formula & functional & remark & result \\
\hline
melt-quenched amorphous As42Te58 & r2SCAN+rVV10 & a learned potential made the glass & Young's modulus 19.6 GPa; CN_avg 2.51; formation energy E_f 0.118 eV/atom \\
amorphous Si78H22 at 2.319 g/cm³ & r2SCAN+rVV10 & a learned potential made the glass & Young's modulus 101 GPa; CN_avg 4.02; average bond length d_avg 2.325 Å; formation energy E_f 0.250 eV/atom; P 5.0 GPa \\
melt-quenched amorphous B0.59H0.41 (1.707 g/cm3) & r2SCAN+rVV10 & a learned potential made the glass & Young's modulus 124 GPa; CN_avg 6.18; average bond length d_avg 1.773 Å; formation energy E_f 0.0411 eV/atom; P 9.0 GPa \\
amorphous C54H46 at 2.065 g/cm³ & r2SCAN+rVV10 & a learned potential made the glass & Young's modulus 201 GPa; CN_avg 3.59; average bond length d_avg 1.497 Å; formation energy E_f 0.155 eV/atom; P 17 GPa \\
melt-quenched amorphous Si–C (30 at.% Si and 70 at.% C, 2.770 g/cm3) & r2SCAN+rVV10 & a learned potential made the glass & Young's modulus 269 GPa; average bond length d_avg 1.761 Å; formation energy E_f 0.506 eV/atom; P 0.54 GPa \\
melt-quenched amorphous Si0.46N0.33H0.21 (2.543 g/cm3) & r2SCAN+rVV10 & a learned potential made the glass & Young's modulus 151 GPa; average bond length d_avg 1.893 Å; formation energy E_f -0.525 eV/atom; P 1.9 GPa \\
non-crystalline SiB1.31C1.138 (density 2.679 g/cm³) & r2SCAN+rVV10 & a learned potential made the glass & Young's modulus 286 GPa; average bond length d_avg 1.837 Å; formation energy E_f 0.213 eV/atom; P -2.4 GPa \\
amorphous C52H38Si10 at 2.538 g/cm³ & r2SCAN+rVV10 & a learned potential made the glass & Young's modulus 272 GPa; average bond length d_avg 1.650 Å; P 21 GPa \\
melt-quenched amorphous Si0.36H0.26N0.22C0.16 (2.189 g/cm3) & r2SCAN+rVV10 & a learned potential made the glass & Young's modulus 127 GPa; average bond length d_avg 1.836 Å; formation energy E_f -0.395 eV/atom; P -4.1 GPa \\
melt-quenched amorphous B57C5N38 (2.523 g/cm3) & r2SCAN+rVV10 & a learned potential made the glass & Young's modulus 289 GPa; CN_avg 3.45; average bond length d_avg 1.531 Å; formation energy E_f -0.640 eV/atom; P 2.2 GPa \\
melt-quenched amorphous C0.34Si0.3N0.19H0.17 (2.119 g/cm3) & r2SCAN+rVV10 & a learned potential made the glass & Young's modulus 125 GPa; CN_avg 3.42; average bond length d_avg 1.767 Å; formation energy E_f -0.101 eV/atom; P -2.0 GPa \\
melt-quenched amorphous Si0.66N0.34 (2.338 g/cm3) & r2SCAN+rVV10 & a learned potential made the glass & Young's modulus 136 GPa; CN_avg 3.57; average bond length d_avg 2.032 Å; formation energy E_f -0.422 eV/atom; P -5.1 GPa \\